compound; space group; method; formation energy per atom [eV per atom]
SrSF; C2/m; r²SCAN; -2.9